Computed values

trigonal ordered HgSe$_{0.5}$Te$_{0.5}$ (P3m1) / DFT (PBE) / D$_{calc}$ 7.447 g/cm^3 / mean nearest-neighbor separation 2.760 Å / lattice constant a 4.572 Å / unit-cell edge length c 7.488 Å / average of the 4 shortest interatomic distances from the Hg site 2.804 Å
monoclinic PdN$_6$H$_{12}$O$_4$ (C2/m) / r2SCAN+rVV10 (remark: doubtful: the cells may be in different spin or electronic states, so their differences needn't come from the stated change) / D$_{calc}$ 2.250 g/cm^3 / mean nearest-neighbor separation 1.119 Å / lattice constant a 10.30 Å / lattice parameter b 6.983 Å / unit-cell edge length c 5.941 Å / conventional unit cell angle β 112.9 deg
Nb2S3Se (P-3m1), P-3m1 order with 20% unlike pairs / PBE+D3(BJ) / D$_{calc}$ 5.168 g/cm^3 / mean nearest-neighbor separation 2.486 Å / lattice constant a 3.333 Å / unit-cell edge length c 24.11 Å
CuPt-type In$_{0.5}$Ga$_{0.5}$P / DFT (PBEsol) / D$_{calc}$ 4.505 g/cm^3 / mean nearest-neighbor separation 2.402 Å / lattice constant a 3.999 Å / unit-cell edge length c 19.68 Å / average of the 4 shortest interatomic distances from the P site 2.454 Å